Calculated properties

formula	symmetry	case	functional	remark	result
(100)-oriented Hg₃STe₂ surface	Cmc2₁	thickness t = 20.0 Å	DFT (PBEsol)	-	ionization energy 4.96 eV
Ti4SnSiN2	P-6m2	P substituting for N, 1 in 8	PET-OMat-S (machine-learned potential)	-	substitution energy 2.51 eV
Sr₂YSbO₆	R-3	-	vdW-DF2	doubtful: it includes the strain energy of another functional's geometry	formation energy -2.85 eV/atom
BaCo2Si2	-	(101) film, about 11 Å thick (on the ordered crystal's own axes), with Pb for the outermost Si	DFT (r2SCAN)	-	density of states within about 0.2 eV of the Fermi level 0.670 states/eV per atom
FeRh₂Pt	P4/mmm	neutral Fe-on-Pt antisite defect, pure-element reservoirs, 32-atom supercell	r2SCAN+rVV10	-	formation energy 0.65 eV
Pt (platinum)	I4/mmm	substitutional Au, substitution level 1/32	DFT (PBEsol)	-	density of states within about 0.4 eV of the Fermi level 1.056 states/eV per atom
MnFe7	I4/mmm	(100) surface, 3.9 Å film	vdW-DF2	-	net magnetic moment 2.53 μB/atom
NiAs-type PtSn	P6₃/mmc	substitutional Mn on the Pt site, 25% Mn substitution	PBEsol+DMFT	-	largest lasting moment of a d shell in the paramagnet 3.282 μB; largest instantaneous moment of a d shell 3.469 μB
HfTi2O	Cmmm	(100) surface, 6.9 Å film	HSEsol+SOC	-	theoretical band gap 0.00 eV
(10-10)-oriented Sc₃AgAl₃Ge₂ surface	P-62m	thickness t = 5.8 Å	DFT (PBEsol)	-	density of states within about 0.2 eV of the Fermi level 0.320 states/eV per atom
(110)-oriented ScNiCu surface	I4mm	thickness t = 4.5 Å	hybrid DFT (HSE06)	doubtful: it includes the strain energy of another functional's geometry	surface energy 1.20 J/m2
(110)-oriented CaLaZnIn surface	F-43m	thickness t = 10.7 Å	PET-OMAD-S (machine-learned potential)	-	surface energy 0.65 J/m2
(010)-oriented Pt₃Si surface	C2/m	thickness t = 11.7 Å	hybrid DFT (HSE06)	-	density of states within about 0.2 eV of the Fermi level 0.335 states/eV per atom
GaAl₇Sb₄As₄	Pmm2	-	r2SCAN50	doubtful: it includes the strain energy of another functional's geometry	energy of mixing from GaAl7As8 and GaAl7Sb8 in the Pmm2 structure 42.81 meV/atom
CaY₅Ru₄	P4/mmm	-	MACE-MPA-0 (machine-learned potential)	-	shear modulus (Hill average) 35.89 GPa; Young's modulus (Hill average) 91.39 GPa; elastic constant C11 165.4 GPa; elastic constant C12 27.01 GPa; elastic constant C13 32.14 GPa; elastic constant C33 102.8 GPa
Y3Ni	Pnma	(110) surface, 8.3 Å film	DFT (LDA)	doubtful: it includes the strain energy of another functional's geometry	surface energy 1.46 J/m2